First-principles data

Calculations on the (11-24) surface of Ni2Ge [P63/mmc] (no spin) with r2SCAN yield a work function of 4.80 eV.